Ti3Zn2Ga in Cmmm, (100) surface, 7.9 Å film / r2SCAN+SOC / workfunction 4.09 eV
hexagonal ScAg₃Zn₂ in P6₃/mmc, No. 194, (101̄0)-oriented surface, 3.9 Å slab / r2SCAN / workfunction 3.99 eV
hexagonal HfPdAs in P6̄2m, No. 189, (101̄0)-oriented surface, 5.7 Å slab / rev-vdW-DF2 / workfunction 3.97 eV
trigonal CaRu₂O₆ in P3̄1m, No. 162, (112̄0)-oriented surface, 7.8 Å slab / PBEsol / workfunction 5.05 eV